crystal, method, remark, thermochemical threshold energy at 0 K [eV]
the gas-phase dissociative ionization e⁻ + SnH2(CO) → SnH2⁺ (as loosely held pieces) + CO + 2 e⁻, CCSD(T)//ωB97X-D3(BJ), not checked against measurements, 8.13